## Fe6AlGaSi4 [P6/mmm]
r2SCAN+rVV10 results
net spin moment: 0.8 Bohr magnetons per atom

## ZrTiMoO6 [Cm], lattice fixed to that of HfZrMoO6
DFT-HSE06 results
net spin moment: 0.2 Bohr magnetons per atom

## GdSH [P4/nmm], at 2 GPa
r2SCAN+SOC results
net spin moment: 2.3 Bohr magnetons per atom

## Sc2Fe2CSn2 [C2/m], spins alternating (010) planes
DFT-r2SCAN results
net spin moment: 0.0 Bohr magnetons per atom

## CrPd3 [I4/mmm], pressure: 2.5 GPa
DFT-r2SCAN results
net spin moment: 0.8 Bohr magnetons per atom

## PtNiF2 [R-3m], (0001) in-plane biaxial strain of +3.6%
DFT-HSE06 results
net spin moment: 0.6 Bohr magnetons per atom

## dicobalt boride [Fddd]
DFT-r2SCAN results
net spin moment: 0.9 Bohr magnetons per atom
measured: Co2B (I4/mcm): saturation moment per atom = 0.507 μB (printed per 3d atom)

## W2Fe3Si [P63/mmc], spins up-up-down
AM05 results
net spin moment: 0.1 Bohr magnetons per atom

## Rh5Co [P2/m], ferromagnetic alignment
DFT (LDA) results
net spin moment: 0.3 Bohr magnetons per atom

## K2NiCoH6 [P-3m1]
DFT-PBEsol results
net spin moment: 0.0 Bohr magnetons per atom

## ZrMoSe2Te2 [P2/m]
DFT-HSE06 results
net spin moment: 0.3 Bohr magnetons per atom

## Co7Ni2Cu [P3m1], pressure: 4 GPa
DFT-PBEsol results
net spin moment: 1.2 Bohr magnetons per atom